Calculated properties

PBEsol predicts that MgLaYO4 (I4mm) (remark: doubtful) has a harmonic average of the effective mass of holes over crystal directions of 1.562 mₑ.

PET-OMat-S (machine-learned potential) predicts that PdPt3 (Pmmm) has a cell volume per atom of 15.5 Å³/atom.